DFT results

Compound; System; Method; Remark; Result
AlOF (amorphous); ligand transfer F* + BBr3 → Br* + BFBr2, which hands Br to a top Al atom (originally bonded to 4 F and 2 O), simulation cell with a 1.39 nm² cross-section parallel to the surface; r2SCAN+rVV10; "not checked against measurements; one site of one small amorphous model; the starting site has a lower form"; "adsorption energy E_ads prior to reaction, with negative values for exothermic adsorption -0.66 eV; overall reaction energy, separated reactants to separated products -0.33 eV; ΔE_rxn (separated reactants → adsorbed products, before desorption) -0.02 eV"
otherwise H-terminated Ge(001)-(2×1); "reaction SiHCl3(g) → SiHCl2* + Cl* (dissociative adsorption; SiHCl2 goes to the Ge atom and Cl to the Sn atom) at the two atoms of one dimer (bare Ge and bare Sn), cell cross-section 2.56 nm² parallel to the surface"; RPBE//r2SCAN+rVV10; not checked against measurements; "E_ads of the unreacted molecule (negative = bound) 0.26 eV; reaction energy ΔE, separated reactants → product -0.46 eV"
hydroxylated wurtzite ZnO(0001), with 5.6 bridging OH per nm²; reaction O-H* + SnCl4 → O-SnCl3* + HCl (first ligand exchange), 1.08 nm² cell; rev-vdW-DF2//r2SCAN+rVV10; "not checked against measurements; other bonds change too; the polar slab has an unscreened field"; "binding energy of the reactant to the surface (negative if bound) -2.59 eV; overall reaction energy ΔE (isolated reactants → isolated products) -1.13 eV; energy of the adsorbed products relative to the separated reactants, prior to desorption -1.72 eV; ΔE_des (gaseous product) 0.59 eV"
HfF₄(100) plus one HfF₄ unit; ligand transfer F* + Sn(acac)2 → acac* + SnF(acac), which hands acac to the added Hf atom (originally bonded to 6 F), simulation cell with a 1.52 nm² cross-section parallel to the surface; r2SCAN+rVV10; not checked against measurements; "adsorption energy E_ads prior to reaction, with negative values for exothermic adsorption -1.69 eV; overall reaction energy, separated reactants to separated products -1.07 eV; ΔE_rxn (separated reactants → adsorbed products, before desorption) -2.56 eV; E_des(product) 1.48 eV; reaction energy from the separated reactants to the separated products, in the surface's lowest form found -1.26 eV"
silanol-terminated SiO₂(101) in the α-cristobalite structure, αOH = 4.9 OH/nm² (single silanols only); "reaction O-Sb(OEt)2* + Se(SiMe3)2 → O-Sb(OEt)(Se(SiMe3))* + SiMe3(OEt) (ligand swap with a co-reactant; following O-H* + Sb(OEt)3 → O-Sb(OEt)2* + EtOH; the grafted Sb is bonded to one O of the surface), cell cross-section 1.63 nm² parallel to the surface"; ωB97M-V//r2SCAN+rVV10; not checked against measurements; "E_ads of the unreacted molecule (negative = bound) -0.82 eV; reaction energy ΔE, separated reactants → separated products -0.74 eV; ΔE_rxn from the separated reactants to the adsorbed products, prior to desorption -0.59 eV"
amorphous Al₂O₃ surface bearing 7.2 OH groups per nm²; reaction O-H* + SiH3(NiPr2) → O-SiH3* + HNiPr2 (first ligand exchange), cell cross-section 1.11 nm² parallel to the surface; RPBE//r2SCAN+rVV10; "not checked against measurements; one patch of a glass that a learned potential made"; "E_ads of the unreacted molecule (negative = bound) 0.37 eV; reaction energy ΔE, separated reactants → separated products -0.62 eV; reaction energy at the most stable site found, from separated reactants to separated products -0.72 eV; ΔE_rxn from the separated reactants to the adsorbed products, prior to desorption 0.21 eV; energy required to desorb the gaseous product -0.83 eV"
H-Si(100) surface (2×1, 1 H on each dimer atom); "etch step (*Si)2(*SiH)SiH + HCl(g) → (*Si)(*SiH)SiHCl + *SiH (HCl breaking the Si-Si back bond; doped with P; P in place of a subsurface Si, two bonds from the site), computational cell spanning 1.18 nm² in the surface plane"; rev-vdW-DF2//r2SCAN+rVV10; "not checked against measurements; a state is metallic, and so sensitive to the k-mesh"; "adsorption energy ΔE_ads of the unreacted species (more negative = more strongly bound) -0.20 eV; reaction energy E_rxn of product formation at the best site located, referenced to infinitely separated reactants -0.20 eV"
(0001) LaF₃ surface; ligand transfer F* + SiF2Cl2 → Cl* + SiF3Cl, which hands Cl to a top La atom (originally bonded to 9 F), simulation cell with a 1.33 nm² cross-section parallel to the surface; HSE06-D3(BJ)//r2SCAN+rVV10; not checked against measurements; adsorption energy E_ads prior to reaction, with negative values for exothermic adsorption -0.93 eV
otherwise H-covered Ge(110); reaction In(CH3)3(g) → In(CH3)2* + CH3* (dissociative adsorption) at two bonded surface atoms (bare Ge and bare Ge), 1.36 nm² cell; HSE06-D3(BJ)//r2SCAN+rVV10; not checked against measurements; "E_ads of the unreacted molecule (negative = bound) -0.82 eV; reaction energy ΔE, separated reactants → product -2.68 eV"
clean (110)-oriented AlSb surface; "reaction H2S(g) → SH* + H* (dissociative adsorption; SH goes to the Al atom and H to the Sb atom) at two bonded surface atoms (bare Al and bare Sb), cell cross-section 1.61 nm² parallel to the surface"; HSE06-D3(BJ)//r2SCAN+rVV10; not checked against measurements; "E_ads of the unreacted molecule (negative = bound) -1.10 eV; reaction energy ΔE, separated reactants → product -0.87 eV"
amorphous Si3N4 with 4.3 F and 4.3 NH per nm²; "etch step (*N)SiF3 + Cl(g) → *N• + SiClF3(g) (Cl• breaking the last Si-N back bond, from the Si side; once the site has reacted with 2 HF), initial bond lengths at one Si site: Si–F 1.57, 1.58, 1.58 Å, Si–N 1.67 Å, cell area 1.16 nm²"; r2SCAN+rVV10; "not checked against measurements; one patch of a glass that a learned potential made; one site of one small amorphous model; the surface is metastable, as it has a lower form; without the halogen atom's spin-orbit coupling"; adsorption energy E_ads prior to reaction, with negative values for exothermic adsorption -1.23 eV
hydroxylated monoclinic HfO₂(1̄11) with 2.3×10¹⁴ cm⁻² terminal and 2.3×10¹⁴ cm⁻² bridging OH groups; "reaction O-W(NtBu)2(NMe2)* + H2O → O-W(NtBu)2(OH)* + HNMe2 (co-reactant's ligand exchange; following O-H* + W(NtBu)2(NMe2)2 → O-W(NtBu)2(NMe2)* + HNMe2; the grafted W is bonded to two O of the surface), cell cross-section 1.31 nm² parallel to the surface"; r2SCAN+rVV10; not checked against measurements; "E_ads of the unreacted molecule (negative = bound) -1.32 eV; reaction energy ΔE, separated reactants → separated products -0.35 eV; reaction energy at the most stable site found, from separated reactants to separated products -0.53 eV; ΔE_rxn from the separated reactants to the adsorbed products, prior to desorption -1.05 eV; energy required to desorb the gaseous product 0.71 eV"
bare monoclinic WO3(001); reaction NH3 → NH2* + H* (dissociative adsorption), 1.08 nm² cell; HSE06-D3(BJ)//r2SCAN+rVV10; not checked against measurements; "E_ads of the unreacted molecule (negative = bound) -1.39 eV; reaction energy ΔE, separated reactants → product 0.73 eV; E_rxn at the most stable site found (product vs. separated reactants) 0.33 eV"
bare tetragonal SrTiO3(001), SrO-ended; etch step CF3I(g) → CF3 (on 1 O and 2 Sr) + I (on 2 Sr), with the surface's Ti-O, Sr-O and Sr-O parted (CF3I breaking its C-I bond), 1.21 nm² cell; rev-vdW-DF2//r2SCAN+rVV10; not checked against measurements; "adsorption energy E_ads prior to reaction, with negative values for exothermic adsorption -0.88 eV; ΔE_rxn (separated reactants → product) -3.32 eV"
hydroxylated β-Ga₂O₃ substrate, (010) face, OH site density 5.8 nm^-2 (terminal) and 5.8 nm^-2 (bridging); reaction OH* + AcOH → OAc* + H2O (surface group's replacement), cell cross-section 1.37 nm² parallel to the surface; rev-vdW-DF2//r2SCAN+rVV10; not checked against measurements; "E_ads of the unreacted molecule (negative = bound) -1.13 eV; reaction energy ΔE, separated reactants → separated products -0.53 eV; ΔE_rxn from the separated reactants to the adsorbed products, prior to desorption -1.13 eV; energy required to desorb the gaseous product 0.60 eV"
N-adatom 2×2 surface of InN(0001), covered with H; "reaction Al(CH3)3(g) + H* → Al(CH3)2* + CH4(g) (exchange with a surface group; the molecule's C atom bonds to the surface group's H atom, and the rest of the molecule stays on the surface) at a surface N adatom, cell cross-section 1.30 nm² parallel to the surface"; RPBE//r2SCAN+rVV10; not checked against measurements; "E_ads of the unreacted molecule (negative = bound) -0.76 eV; reaction energy ΔE, separated reactants → separated products -0.87 eV; ΔE_rxn from the separated reactants to the adsorbed products, prior to desorption -0.78 eV; energy required to desorb the gaseous product -0.09 eV"
hydroxylated bixbyite Y₂O₃(111) bearing 3.1 bridging OH groups per nm²; reaction OH* + N2H4 → NHNH2* + H2O (surface group's replacement), calculated in a cell of 1.94 square nanometers; RPBE//r2SCAN+rVV10; not checked against measurements; "binding energy of the reactant to the surface (negative if bound) -0.54 eV; overall reaction energy ΔE (isolated reactants → isolated products) 0.61 eV; reaction energy from separated reactants to separated products at the most favorable site found 0.45 eV; energy of the adsorbed products relative to the separated reactants, prior to desorption 0.31 eV; ΔE_des (gaseous product) 0.30 eV"
otherwise clean InAs(001) with the β2(2×4) reconstruction; "reaction AsH3(g) + Cl* → AsH2* + HCl(g) (exchange with a surface group; the molecule's H atom bonds to the surface group's Cl atom, and the rest of the molecule stays on the surface) at a surface In atom at the trench's edge, H bonded to a neighbouring As, A = 2.96 nm² per cell"; rev-vdW-DF2//r2SCAN+rVV10; not checked against measurements; "E_ads of the unreacted molecule (negative = bound) -0.49 eV; reaction energy ΔE, separated reactants → separated products 0.40 eV; ΔE_rxn from the separated reactants to the adsorbed products, prior to desorption 0.01 eV; energy required to desorb the gaseous product 0.39 eV"
amorphous Si2N2O with 1.7 NH2, 3.4 OH and 3.4 NH per nm²; etch step (*N)(*O)2Si(NH2) + HF(g) → (*N)(*O)SiF(NH2) + *OH (HF breaking the Si-O back bond), at the Si that starts bonded to O at 1.63, O at 1.64, N at 1.71 and N at 1.72 Å, whose 1.63 Å bond breaks, 1.18 nm² cell; HSE06-D3(BJ)//r2SCAN+rVV10; "not checked against measurements; one patch of a glass that a learned potential made; one site of one small amorphous model; the surface is metastable, as it has a lower form"; "adsorption energy ΔE_ads of the unreacted species (more negative = more strongly bound) -0.92 eV; reaction energy E_rxn of product formation at the best site located, referenced to infinitely separated reactants -0.61 eV"
surface-fluorinated monoclinic ZrO₂(1̄11) (F coverage: 18.0 atoms/nm²); ligand transfer F* + Ga(CH3)3 → CH3* + GaF(CH3)2, which hands CH3 to a top Zr atom (originally bonded to 5 F and 3 O), simulation cell with a 1.33 nm² cross-section parallel to the surface; r2SCAN+rVV10; "not checked against measurements; the starting site has a lower form; the surface is metastable, as it has a lower form"; "adsorption energy E_ads prior to reaction, with negative values for exothermic adsorption -0.57 eV; overall reaction energy, separated reactants to separated products 0.96 eV; ΔE_rxn (separated reactants → adsorbed products, before desorption) -0.47 eV; E_des(product) 1.43 eV"
bare Nb(110); etch step NF3(g) → 3 F (each on 3 Nb) + N (on 3 Nb) (NF3 breaking its N-F bond), 1.23 nm² cell; r2SCAN+rVV10; not checked against measurements; "adsorption energy E_ads prior to reaction, with negative values for exothermic adsorption -0.34 eV; ΔE_rxn (separated reactants → product) -15.52 eV"
4H-SiC(0001̄) surface with each topmost C atom terminated by one H atom; etch step (*Si)3CH + NF2(g) → (*Si)3C• + NHF2(g) (NF2• taking H), computational cell spanning 0.98 nm² in the surface plane; RPBE//r2SCAN+rVV10; "not checked against measurements; on the hexagonally stacked one of this polytype's two terraces"; "adsorption energy ΔE_ads of the unreacted species (more negative = more strongly bound) 0.04 eV; overall reaction energy (isolated reactants to isolated products) 1.06 eV"
bare Pt(111); reaction WF6 → WF5* + F* (dissociative adsorption), 1.07 nm² cell; r2SCAN+rVV10; "not checked against measurements; its electronic state is in doubt"; "E_ads of the unreacted molecule (negative = bound) -0.44 eV; reaction energy ΔE, separated reactants → product 0.44 eV; E_rxn at the most stable site found (product vs. separated reactants) 0.38 eV"
Si₀.₅Ge₀.₅(100)-(2×1) with its dimer atoms each bearing one Cl; "etch step (*Si)GeCl3 + H(g) → *Si• + GeHCl3(g) (H• breaking the last Ge-Si back bond, from the Ge side; once the site has reacted with 2 Cl2), initial bond lengths at one Ge site: Ge–Cl 2.17, 2.17, 2.17 Å, Ge–Si 2.52 Å, cell area 1.22 nm²"; RPBE//r2SCAN+rVV10; "not checked against measurements; includes the strain of a crowded layer; one random arrangement of the alloy"; "adsorption energy E_ads prior to reaction, with negative values for exothermic adsorption 0.07 eV; reaction energy from the separated reactants to the separated products, at the best site found -4.64 eV"